Computed values

Task: estimate the r²SCAN+rVV10 result for CuAlTe₂ (110) [I4̄2d] deposited on TiO₂ (101) [P4₂/mnm].
Answer: ideal work of separation (W_sep) 0.669 J m⁻², d_min (film–substrate) 1.77 Å and interface dipole Δ 0.249 eV

Task: estimate the r²SCAN+rVV10 result for Sb (011̄5) [R3̄m] deposited on Mn₂Au (110) [I4/mmm].
Answer: ideal work of separation (W_sep) 1.17 J m⁻², d_min (film–substrate) 2.64 Å and Φ(Sb) − Φ(Mn₂Au) -0.494 eV

Task: estimate the r²SCAN+rVV10 result for monoclinic niobium ditelluride.
Answer: incompressibility 41 GPa

Q: What does r²SCAN+rVV10 give for NbRuSb (110) [F4̄3m] deposited on InP (110) [F4̄3m]?
A: The ideal work of separation (W_sep) is 2.23 J m⁻², the d_min (film–substrate) is 2.35 Å and the interface dipole Δ is 0.182 eV.